With band alignment in G0W0 (on r2SCAN's bands), we obtain for Ba1 O4 Y2(100) surface (No. 59) an ionisation energy by G0W0 at the most stable face of 3.99 eV and an electron affinity by G0W0 of -1.70 eV.
With hybrid DFT (HSE06), we obtain for Li3 Na1 O10 Si4 (No. 12) a calculated band gap of 6.10 eV.
Calculations on B6 O10 Sr1 (No. 4) with DFT (r2SCAN) yield a bulk modulus of 162 GPa.
With DFT (r2SCAN), we obtain for Hf2 Re5 W1 Y1 (No. 63) a density of 16.18 g/cm³, an energy above competing phases of 16 meV/atom, a cohesive energy of 7.26 eV/atom and a states at Fermi level of 0.64 per eV per atom.
Calculations on C1 Nd5 Se4 (No. 12) with DFT (r2SCAN) yield a shear modulus of 46 GPa and a Young's modulus of 115 GPa.
With DFT (r2SCAN), we obtain for Al1 Os1 Ru6 Zr6(8-3-52) surface (No. 148) a surface energy of 2.56 J/m².
With r2SCAN+rVV10, we obtain for B2 O4 Ra1(10-17) surface (No. 148) a surface energy of 0.55 J/m².
Calculations on Ag3 F2 (No. 12) with hybrid DFT (HSE06) yield a calculated least direct gap of 2.40 eV.
Calculations on Al1 Ca1 Li1 N2(201) surface (No. 10) with DFT (r2SCAN) yield an ionization energy of 2.90 eV.
With HSEsol, we obtain for As1 Ga1 O4 (No. 82) a magnetic moment of 0.00 μB per atom.
Calculations on C2 Nb1 U1 (No. 166) with DFT (r2SCAN) yield a shear modulus of 140 GPa and a Young's modulus of 346 GPa.
Calculations on YCuMg3S5 (Pnnm) (ion: Mn2+) with r2SCAN+U, scaled to measurement yield an energy of Mn²⁺'s emission from r2SCAN+U of 1.74 eV.